DFT results

compound; case; method; remark; result
α-AlF3(01-12) at its fivefold site; ligand transfer F* + SiBr4 → Br* + SiFBr3, which hands Br to a top Al atom (originally bonded to 5 F), 1.92 nm² cell; rev-vdW-DF2//r2SCAN+rVV10; r2SCAN+rVV10 missed its lab check on barriers; "energy barrier from the start of the reaction path 0.30 eV; ETS relative to the separated reactants -0.19 eV; reverse barrier (from the adsorbed state) 0.10 eV"
ZrSiO4 (amorphous); reaction Si-O + NH3 → Si-NH2 + H-O of one molecule with one Si-O bond, at one 1.67 Å bond picked for a low transition state, with the attacked Si bonded to 4 O, and the leaving O to 1 Si and 2 Zr at angles of 98° and 105° to the bond; PBE0-D3(BJ) on r2SCAN+rVV10 geometries; "barely checked against measurements; a learned potential made the glass; other bonds change too; probably about 0.2 eV too low, to judge by coupled cluster on molecules; the search is unsure in glasses with a metal; includes the molecule's move from another atom, where it may react more easily; a higher saddle may lie on the way"; barrier to reaction from the molecule's energetically most favourable state beside the bond 1.09 eV
α-cristobalite SiO2(101) with 4.9 single silanols per nm²; "etch step (*NH)3SiF + HF(g) + NH3(g) → (*NH)2SiF2 + *NH2 + NH3(g) (HF breaking the Si-N back bond, with NH3 as the proton's relay; NH in place of three of the site's O neighbours), 1.63 nm² cell"; rev-vdW-DF2//r2SCAN+rVV10; "r2SCAN+rVV10 missed its lab check on barriers; a higher saddle may lie on the way; the saddle covers only a later part of the step; the saddle covers only part of the step"; "forward activation barrier starting from the adsorbed reactant 1.06 eV; ETS relative to the separated reactants -0.49 eV; reverse barrier from the adsorbed products 0.50 eV; max_(i<j) (Ej − Ei) along the reaction path, including desorption 1.16 eV"
hexagonal La2O3(0001) hydroxylated to 10.0 OH/nm²; "reaction O-La(iPrCp)2* + H2O → O-La(iPrCp)(OH)* + iPrCpH (co-reactant's ligand exchange; following O-H* + La(iPrCp)3 → O-La(iPrCp)2* + iPrCpH; the grafted La is bonded to one O and two OH of the surface), 1.20 nm² cell"; rev-vdW-DF2//r2SCAN+rVV10; "r2SCAN+rVV10 missed its lab check on barriers; the barrier may be largely the molecule's release from another site"; "surface reaction barrier from the adsorbed reactant, E_act 0.65 eV; TS energy vs. separated reactants -0.04 eV; reverse barrier from the adsorbed products 0.15 eV"
hydrogen-terminated germanium (111) with one Ge-H bond per top-layer atom; etch step (*Ge)3Ge(CH3) + H2O(g) → (*Ge)2Ge(CH3)(OH) + *GeH (H2O breaking the Ge-Ge back bond), 1.25 nm² cell; HSE06-D3(BJ)//r2SCAN+rVV10; r2SCAN+rVV10 missed its lab check on barriers; "E(TS) − E(adsorbed reactants) 2.28 eV; ETS (relative to separated reactants) 2.16 eV; Ea,rev 1.03 eV; overall energy barrier (largest rise from any state to a later one) 2.28 eV"
GaAs(110) with OH singly bound to each top Ga and H singly bound to each top As; etch step *Ga + *OH + HF(g) + NH3(g) → *Ga-F + H2O(g) + NH3(g) (HF turning OH into H2O, with NH3 as the proton's relay), 1.35 nm² cell; rev-vdW-DF2//r2SCAN+rVV10; "not checked against measurements; a lower path may exist; the surface is metastable, as it has a lower form"; "forward activation barrier starting from the adsorbed reactant 0.22 eV; ETS relative to the separated reactants -1.10 eV; reverse barrier from the adsorbed products 0.37 eV; max_(i<j) (Ej − Ei) along the reaction path, including desorption 1.09 eV"
H:Si(001)-2×1; reaction CH3(g) + H* → CH4(g) (abstraction by a radical) at a surface Ge atom next to Si, 2.36 nm² cell; r2SCAN+rVV10; this method missed its lab check on barriers; "E(TS) − E(adsorbed reactants) 0.03 eV; energy of the transition state with respect to the infinitely separated reactants -0.08 eV; reverse barrier from the adsorbed products 1.51 eV; effective activation barrier E_eff (maximum height of any state above any preceding state, desorption included) 0.13 eV"
β-Si3N4(0001) with a mixed termination of 6.0 NH2 nm⁻² and 6.0 NH nm⁻²; etch step (*N)2(*NH)SiCl + HF(g) + H2O(g) → (*N)2SiClF···*NH2 + H2O(g) (HF adding across the Si-N back bond (to *NH), with H2O as the proton's relay), 1.50 nm² cell; rev-vdW-DF2//r2SCAN+rVV10; r2SCAN+rVV10 missed its lab check on barriers; "E(TS) − E(adsorbed reactants) 1.61 eV; ETS (relative to separated reactants) 0.28 eV; reverse activation barrier measured from an intermediate state 0.97 eV"
θ-TaN(0001), with a full layer of NH in the places of the next N; "reaction N-Ta(NtBu)(NEt2)2* + NH2 → N-Ta(NtBu)(NEt2)(NEtCHMe)* + NH3 (hydrogen abstraction by a radical; following N-H* + Ta(NtBu)(NEt2)3 → N-Ta(NtBu)(NEt2)2* + HNEt2; the grafted Ta is bonded to one N of the surface), 0.89 nm² cell"; RPBE//r2SCAN+rVV10; "not checked against measurements; its electronic state is in doubt"; "surface reaction barrier from the adsorbed reactant, E_act 0.14 eV; reverse barrier from the adsorbed products 1.10 eV"
LiF surface with (100) orientation; ligand transfer F* + TaCl5 → Cl* + TaFCl4, which hands Cl to a top Li atom (originally bonded to 5 F), 1.18 nm² cell; ωB97M-V//r2SCAN+rVV10; "r2SCAN+rVV10 missed its lab check on barriers; a higher saddle may lie on the way; a lower path may exist; the saddle may be that of another motion"; "forward activation barrier starting from the adsorbed reactant 0.84 eV; ETS relative to the separated reactants -0.57 eV; reverse barrier from the adsorbed products 0.68 eV; max_(i<j) (Ej − Ei) along the reaction path, including desorption 1.34 eV"
α-Al2O3(0001) slab with a fluorinated surface holding 10.2 F per nm²; ligand transfer F* + AlCl2(CH3) → Cl* + AlFCl(CH3), which hands Cl to a top Al atom (originally bonded to 2 O and 2 F), 1.37 nm² cell; rev-vdW-DF2//r2SCAN+rVV10; "r2SCAN+rVV10 missed its lab check on barriers; a higher saddle may lie on the way; a lower path may exist; the starting site has a lower form"; "forward activation barrier starting from the adsorbed reactant 0.62 eV; ETS relative to the separated reactants -0.82 eV; reverse barrier from the adsorbed products 0.30 eV"
bare (10-10)-oriented wurtzite ZnO substrate; reaction GaMe3 → GaMe2* + Me* (dissociative adsorption), 1.34 nm² cell; HSE06-D3(BJ)//r2SCAN+rVV10; "r2SCAN+rVV10 missed its lab check on barriers; a lower path may exist"; "surface reaction barrier from the adsorbed reactant, E_act 0.60 eV; TS energy vs. separated reactants -1.22 eV; Ea,rev 0.54 eV"
H-covered Ge(001)-2×1; "reaction GaCl3(g) + H* → GaCl2* + HCl(g) (exchange with a surface group; the two bonds swap partners) at a surface Sn atom next to Ge, 2.56 nm² cell"; HSE06-D3(BJ)//r2SCAN+rVV10; not checked against measurements; "surface reaction barrier from the adsorbed reactant, E_act 1.12 eV; TS energy vs. separated reactants 0.07 eV; reverse barrier from the adsorbed products 0.68 eV"
clean (001) surface of InAs in the β2(2×4) structure; reaction GaCl3(g) → GaCl2* + Cl* (dissociative adsorption) at the two atoms of one dimer (bare As and bare As), the dimer is a top one, 2.96 nm² cell; RPBE//r2SCAN+rVV10; "r2SCAN+rVV10 missed its lab check on barriers; a lower path may exist"; "surface reaction barrier from the adsorbed reactant, E_act 1.67 eV; TS energy vs. separated reactants 0.92 eV; Ea,rev 0.01 eV"
(110)-oriented In0.5Ga0.5As with a clean surface; "etch step (*As)2(*AsBr)InBr → the surface without it + InBr(g) (InBr leaving; once the site has reacted with 1 Br2), 1.46 nm² cell"; rev-vdW-DF2//r2SCAN+rVV10; "not checked against measurements; it's only for a move to another site; the alloy is an ordered stand-in; the saddle may be that of another motion"; "activation energy Ea 1.66 eV; reverse barrier from the adsorbed products 0.64 eV; max_(i<j) (Ej − Ei) along the reaction path, including desorption 1.95 eV"
(110) face of GaSb with no preadsorbed species; etch step HF(g) → F (on 1 Ga) + H (on 1 Sb) (HF splitting its H-F bond, starting over Ga and Sb), 1.58 nm² cell; HSE06-D3(BJ)//r2SCAN+rVV10; not checked against measurements; "E(TS) − E(adsorbed reactants) 0.63 eV; ETS (relative to separated reactants) 0.23 eV; Ea,rev 0.56 eV"
TiO2 (amorphous); reaction Ti-O + H2S → Ti-SH + H-O of one molecule with one Ti-O bond, at one 1.88 Å bond picked for a low transition state, with the attacked Ti bonded to 6 O, and the leaving O to 3 Ti at angles of 94° and 131° to the bond; r2SCAN+rVV10; "barely checked against measurements; a learned potential made the glass; other bonds change too; probably about 0.2 eV too low, to judge by coupled cluster on molecules; the search is unsure in glasses with a metal; the attacked bond doesn't fully break; a higher saddle may lie on the way"; barrier to reaction from the molecule's energetically most favourable state beside the bond 0.51 eV
Si(111), with one H on each top Si atom; "etch step (*Si)2SiI2 + I(g) → (*Si)SiI3 + *Si• (I• breaking the Si-Si back bond; once the site has reacted with 1 HI), 1.15 nm² cell"; rev-vdW-DF2//r2SCAN+rVV10; "r2SCAN+rVV10 missed its lab check on barriers; a barrierless path may exist; a lower path may exist; its electronic state is in doubt; semilocal DFT tends to lower or remove radicals' barriers; the path was followed in a higher electronic state"; "forward activation barrier starting from the adsorbed reactant 0.53 eV; reverse reaction barrier 0.33 eV"
SnO2 (amorphous); reaction Sn-O + NH3 → Sn-NH2 + H-O of one molecule with one Sn-O bond, at one 2.07 Å bond picked as typical, with the attacked Sn bonded to 5 O, and the leaving O to 3 Sn at angles of 113° and 128° to the bond; PBE0-D3(BJ) on r2SCAN+rVV10 geometries; "barely checked against measurements; a learned potential made the glass; other bonds change too; probably about 0.2 eV too low, to judge by coupled cluster on molecules; the search is unsure in glasses with a metal; includes the molecule's move from another atom, where it may react more easily; the attacked bond doesn't fully break"; barrier to reaction from the molecule's energetically most favourable state beside the bond 1.11 eV
Re(0001) with 1.0 Cl/nm² on the terrace; etch step *ReO3 + *Cl → ReO3Cl(g) (the Re is an adatom, and takes Cl from the terrace), 1.05 nm² cell; rev-vdW-DF2//r2SCAN+rVV10; "not checked against measurements; a higher saddle may lie on the way; a lower path may exist; the products lie above the transition state; the saddle covers only part of the step"; "activation energy Ea 0.73 eV; max_(i<j) (Ej − Ei) along the reaction path, including desorption 3.87 eV"
clean (11-20) AlN; "reaction AlCl3(g) → AlCl2* + Cl* (dissociative adsorption; AlCl2 goes to the N atom and Cl to the Al atom) at two bonded surface atoms (bare Al and bare N), 1.07 nm² cell"; HSE06-D3(BJ)//r2SCAN+rVV10; r2SCAN+rVV10 missed its lab check on barriers; "E(TS) − E(adsorbed reactants) 2.98 eV; energy of the transition state with respect to the infinitely separated reactants -1.12 eV; backward barrier from an intermediate 2.92 eV"
bare (001) surface of monoclinic WO3; etch step CH2F2(g) → CH2F (on 1 O) + F (on 1 W) (CH2F2 breaking its C-F bond), 1.08 nm² cell; r2SCAN+rVV10; not checked against measurements; "forward activation barrier starting from the adsorbed reactant 1.38 eV; ETS relative to the separated reactants 0.74 eV; reverse reaction barrier 1.38 eV; overall barrier (largest rise from any state to a later one) 1.38 eV"
GaN(0001) surface with spectator H adatoms away from the reaction site; "reaction N2H4(g) + Cl* → N2H3* + HCl(g) (exchange with a surface group; the molecule's H atom bonds to the surface group's Cl atom, and the rest of the molecule stays on the surface) at a surface Ga atom, H on three top atoms in four, a neighbouring Ga bears H, 1.05 nm² cell"; r2SCAN+rVV10; "not checked against measurements; the barrier may be largely the molecule's release from another site; the products lie above the transition state; the saddle covers only part of the step"; "surface reaction barrier from the adsorbed reactant, E_act 0.33 eV; TS energy vs. separated reactants -1.84 eV; ΔE‡_overall, largest rise from any state to a subsequent one, desorption step included 2.34 eV"